{"formula": "Ni2BeGa", "sg": "P4/mmm, #123", "case": "spin-orbit: if heavy", "xc": "phonons alone in r2SCAN, at 300 K", "phonon-limited resistivity at 300 K in r2SCAN, with any correction for spin-orbit coupling [μΩ cm]": 7.22, "mean free path of electrons at 300 K in r2SCAN, with any correction for spin-orbit coupling [nm]": 15.2}
{"formula": "Hf2AsSe2", "sg": "R-3m, #166", "case": "spin-orbit: if heavy", "xc": "the Boltzmann equation for a metal (on r2SCAN's electron-phonon coupling, with PBEsol's spin-orbit correction)", "phonon-limited resistivity at 300 K in r2SCAN, with any correction for spin-orbit coupling [μΩ cm]": 69.05, "phonon-limited resistivity at 300 K along the best direction [μΩ cm]": 47.50, "ratio of the highest to the lowest resistivity by direction": 15.68, "mean free path of electrons at 300 K in r2SCAN, with any correction for spin-orbit coupling [nm]": 3.7, "Drude lifetime of the electrons at 300 K in r2SCAN, with any correction for spin-orbit coupling [fs]": 5.5, "resistivity at 300 K of a square wire 8 nm wide in r2SCAN, with any correction for spin-orbit coupling [μΩ cm]": 60.7}
{"formula": "Y4As3Se", "sg": "Pm-3m, #221", "case": "spin-orbit: if heavy", "xc": "phonons alone in r2SCAN, at 300 K", "phonon-limited resistivity at 300 K in r2SCAN, with any correction for spin-orbit coupling [μΩ cm]": 19.10, "mean free path of electrons at 300 K in r2SCAN, with any correction for spin-orbit coupling [nm]": 14.9}
{"formula": "Li2PdPt", "sg": "P-6m2", "case": "spin-orbit: if heavy", "xc": "the Boltzmann equation for a metal (on r2SCAN's electron-phonon coupling, with PBEsol's spin-orbit correction)", "phonon-limited resistivity at 300 K in r2SCAN, with any correction for spin-orbit coupling [μΩ cm]": 4.39, "phonon-limited resistivity at 300 K along the best direction in r2SCAN, with any correction for spin-orbit coupling [μΩ cm]": 3.27, "ratio of the highest to the lowest resistivity by direction in r2SCAN, with any correction for spin-orbit coupling": 4.26, "mean free path of electrons at 300 K in r2SCAN, with any correction for spin-orbit coupling [nm]": 28.2, "Drude lifetime of the electrons at 300 K in r2SCAN, with any correction for spin-orbit coupling [fs]": 28.4, "resistivity at 300 K of a square wire 8 nm wide in r2SCAN, with any correction for spin-orbit coupling [μΩ cm]": 7.7}